Pt2Si3 in P6_3/mmc, Pt_Si^{0} (6-fold site), 30-atom cell, Si-rich by DFT-PBEsol → defect formation energy 1.86 eV
AlCu in P4/mmm, neutral Cu vacancy, under +1.5% of biaxial strain in the (001) plane, 32-atom cell, Cu-rich by DFT-PBE (remark: doubtful: it includes the strain energy of another functional's geometry) → defect formation energy 0.06 eV